{"compound": "MgGa2WO4Se2", "space_group": "P3m1", "method": "r²SCAN+rVV10", "magnetic moment [Bohr magnetons per atom]": 0.00}
{"compound": "WCrSi4", "space_group": "P6422", "method": "r²SCAN", "compression modulus [GPa]": 223}
{"compound": "marcasite FeTe2", "system": "temperature: 300, carriers: electrons, doping: 19", "method": "r²SCAN", "longitudinal modulus M passed to AMSET [GPa]": 204}
{"compound": "LuSb3O6", "space_group": "Pc", "method": "r²SCAN", "mass per unit volume [g cm⁻³]": 6.97, "energy relative to the most stable decomposition products [meV atom⁻¹]": 157, "atomization energy per atom [eV/atom]": 4.80}
{"compound": "KCu3Au2", "space_group": "P6/mmm", "method": "r²SCAN", "width of the spectral range with hyperbolic behavior [eV]": 0.16, "chroma in the L*a*b* color space": 4, "CIE L*": 81, "CIE a*": 1, "CIELAB b*": 4, "minimum ħω_p over polarizations [eV]": 4.02}
{"compound": "CoAsTe", "space_group": "P213", "method": "r²SCAN", "shear modulus of elasticity [GPa]": 93, "Young's modulus [GPa]": 220}
{"compound": "Sc2O", "space_group": "I41/amd", "method": "anisotropic Eliashberg theory in r²SCAN", "anisotropic Eliashberg T_c (r2SCAN, with any spin-orbit correction) [K]": 0.0}
{"compound": "MoO2", "space_group": "P63/mmc", "system": "temperature: 300", "method": "r²SCAN+D4", "c-axis lattice thermal conductivity at 300 K from the Boltzmann transport equation with r2SCAN [W/m·K]": 3.01, "increase in lattice thermal conductivity on isotopic purification at 300 K (dispersion-corrected r2SCAN) [%]": 17.9}
{"compound": "WS2", "space_group": "P31m", "method": "r²SCAN+rVV10", "mass per unit volume [g cm⁻³]": 7.41, "energy relative to the most stable decomposition products [meV atom⁻¹]": 208, "atomization energy per atom [eV/atom]": 5.56, "measured": "WS2 (P63/mmc): cohesive energy = 5.71 eV per atom (heats of formation); WS2 (hexagonal, P63/mmc): density = 7.6 g/cm³ (298 K)"}
{"compound": "NaVWO6", "space_group": "Cc", "method": "r²SCAN", "calculated smallest direct band-gap energy E_g,dir [eV]": 2.51}
{"compound": "Li4CuZnSi2", "space_group": "I-42d", "method": "r²SCAN", "magnetic moment [Bohr magnetons per atom]": 0.00}
{"compound": "As2Te2Se", "space_group": "P21/c", "system": "temperature: 300", "method": "Boltzmann equation in PET-MAD, on a structure that the potential relaxed and DFT didn't", "average κ_L at 300 K (MLIP, BTE) [W/m·K]": 0.53, "lattice thermal conductivity (LTC) along the highest-LTC direction, MLFF-based BTE, 300 K [W/m·K]": 0.73, "lattice thermal conductivity along the least conductive direction at 300 K (BTE, machine-learned potential) [W/m·K]": 0.33, "lattice thermal conductivity anisotropy ratio κ_max/κ_min at 300 K (BTE, machine-learned potential)": 2.23, "orientation-averaged phonon thermal conductivity at 300 K excluding phonon-isotope scattering (BTE with MLIP force constants) [W/m·K]": 0.53, "mean relative phonon linewidth at 300 K (BTE, machine-learning potential) [%]": 2.37}